Simulation summary

When LiCdTeI (R3m) is calculated with r²SCAN+rVV10, the nearest-neighbour Li–Te distance is 2.74 Å, the nearest-neighbour Cd–Te distance is 2.78 Å and the nearest-neighbour Li–I distance is 2.79 Å.
When calcium rhodium ruthenium oxide (CaRhRuO6) (#163) is calculated with r2SCAN meta-GGA, the nearest-neighbour Ru–O distance is 1.92 Å, the nearest-neighbour Rh–O distance is 1.95 Å and the nearest-neighbour Ca–O distance is 2.39 Å.
We ran r2SCAN meta-GGA on intermetallic LaRuZn2 (#11) and found that its nearest-neighbour La–Ru distance is 2.63 Å and its shortest Zn–Zn bond length is 2.63 Å.
We ran r2SCAN meta-GGA on ordered BaGa1.5Al0.5 (#69) and found that its shortest Ga–Ga bond length is 2.54 Å, its nearest-neighbour Ga–Al distance is 2.58 Å, its nearest-neighbour Ba–Ga distance is 3.61 Å and its nearest-neighbour Ba–Al distance is 3.64 Å.